DFT results

1. AgIBr2 (#12), (100) face, 14.7-Å-thick slab: LDA E_vac − E_CBM 5.5 eV
2. BaAgSbSe3 (P21/m), (010) surface, 12.7 Å film: r2SCAN E_vac − E_CBM 3.3 eV